DFT results

Q: What does r²SCAN-D4//PBE0-D3(BJ) give for the gas-phase reaction InCp + HF → InF + CpH (remark: not checked against measurements; the saddle lies below the separated products; the barrier from the reactants' complex may be much higher)?
A: The apparent enthalpy barrier of the single step at 298 K, relative to infinitely separated reactants is 1.1 kJ/mol.

Q: What does transition-state theory on ωB97M-V//r²SCAN+rVV10 give for methanesulfonic acid adsorbed on non-crystalline HfO2 with 6.7 surface OH groups per square nanometer (1.19 nm² cell, gas at 10 Pa) (remark: not checked against measurements; one patch of a glass that a learned potential made)?
A: The log10 of the equilibrium fractional coverage by the intact molecule at 250 °C, ignoring reactions is -2.4.